Simulation summary

chlorogermane (GeH3Cl) in #36, at 1 gigapascals by r²SCAN+D3(BJ) (remark: without LO-TO splitting) -> highest zone-center phonon frequency 2249 cm⁻¹